| crystal | space group | system | theory | remark | specific surface energy [J/m^2] |
|---|---|---|---|---|---|
| Co21Ge2B6(110) | Fm-3m, no. 225 | - | r2SCAN meta-GGA | - | 2.47 |
| PbLa7GaAl7O24(111) | P1, no. 1 | - | r2SCAN meta-GGA | may be polar | 1.57 |
| Ti2AsTe | P-6m2 | (10-11) surface | r2SCAN meta-GGA | - | 0.82 |
| LaNiRu | Imma | (001) surface | r2SCAN meta-GGA | - | 1.43 |
| Ba2CdSeO6 | Fm-3m | (311) surface | r2SCAN meta-GGA | may be polar | 1.23 |
| Hf3GeSi5(021) | Cmcm, no. 63 | - | r2SCAN meta-GGA | - | 1.36 |
| ordered Ba0.25Ca0.75Mg2N2(10-10) | P-3m1, no. 164 | - | r2SCAN meta-GGA | - | 1.08 |
| Ag3SbSe2S2(20-1) | C2, no. 5 | - | r2SCAN+rVV10 | perhaps lowered by a distortion | 0.43 |
| Gd3GaO6(131) | Cmc2_1, no. 36 | - | r2SCAN meta-GGA | - | 1.32 |
| Li8Ca5MgSi4N12 | P2/m | (20-1) surface | r2SCAN meta-GGA | - | 0.81 |
| Bi2Mg16Cd7Te23(010) | P1, no. 1 | - | r2SCAN meta-GGA | - | 0.30 |
| YNiSn3 | Cmmm | (131) surface, no spin | r2SCAN meta-GGA | - | 0.84 |
| Na15Mg4Al7Sn4O30(001) | C2, no. 5 | another termination | r2SCAN meta-GGA | may be polar | 3.02 |
| NaAg2Y3F12(01-12) | P3, no. 143 | - | r2SCAN meta-GGA | - | 0.71 |
| Sc3PdCu(001) | P4/nmm, no. 129 | - | r2SCAN meta-GGA | - | 1.13 |
| KAuIn2SeS3(11-20) | P3m1, no. 156 | - | r2SCAN+rVV10 | - | 0.53 |